Compound & Case & Theory & Remark & Base-10 logarithm of the rate constant over the barrier, in s⁻¹, at 25 °C & Base-10 logarithm of the rate constant over the barrier, in s⁻¹, at 250 °C & Base-10 logarithm of the rate constant over the barrier, in s⁻¹, at 600 °C \\
\hline
Ir(111) bearing 1.0 terrace F per nm² & etch step *IrF2 + *F → IrF3(g) (the Ir is an adatom, and takes F from the terrace), in-plane supercell area: 1.02 nm2 & transition-state theory on RPBE//r2SCAN+rVV10 & not checked against measurements; a higher saddle may lie on the way; the products lie above the transition state; the saddle may be that of another motion & 9.3 & 10.6 & 11.3 \\